Computed values

Compound & Symmetry & Theory & Result \\
\hline
MgIn12Bi3 & P4/mmm, #123 & DFT-r2SCAN & average Mg Bader charge 1.29 e; average In Bader charge -0.03 e; average Bi Bader charge -0.29 e \\
Ba2PtO4 & I4/mmm, #139 & DFT-r2SCAN & average Ba Bader charge 1.56 e; average Pt Bader charge 1.55 e; average O Bader charge -1.17 e \\
AgAu6Sn2 & C2/m & DFT-r2SCAN & average Ag Bader charge 0.17 e; average Au Bader charge -0.29 e; average Sn Bader charge 0.79 e \\
Sc5ZrIr4 & P4/mmm, #123 & DFT-r2SCAN & average Sc Bader charge 1.55 e; average Zr Bader charge -0.65 e; average Ir Bader charge -1.77 e \\
Ba3Cu2Ge4 & C2/m, #12 & DFT-r2SCAN & average Ba Bader charge 1.25 e; average Cu Bader charge -0.34 e; average Ge Bader charge -0.77 e \\
Hg & P6/mmm & DFT-r2SCAN & average Hg Bader charge 0.00 e \\
CaSnO3 & I4/mcm & DFT-r2SCAN & average Ca Bader charge 1.63 e; average Sn Bader charge 2.61 e; average O Bader charge -1.41 e \\
SrZnBi2 & I4/mmm & r2SCAN+rVV10 & average Sr Bader charge 1.38 e; average Zn Bader charge 0.18 e; average Bi Bader charge -0.78 e \\
YbNiCu4 & F-43m, #216 & DFT-r2SCAN & average Yb Bader charge 1.38 e; average Ni Bader charge -0.31 e; average Cu Bader charge -0.27 e \\
Y3TaRu4 & P4/mmm, #123 & DFT-r2SCAN & average Y Bader charge 1.50 e; average Ta Bader charge 1.30 e; average Ru Bader charge -1.45 e \\
CePt2Sn & P6_3/mmc, #194 & DFT-r2SCAN & average Ce Bader charge 1.66 e; average Pt Bader charge -1.11 e; average Sn Bader charge 0.56 e \\
Sc3Mg2Pd & Cmmm, #65 & DFT-r2SCAN & average Sc Bader charge 1.20 e; average Mg Bader charge -0.20 e; average Pd Bader charge -3.20 e \\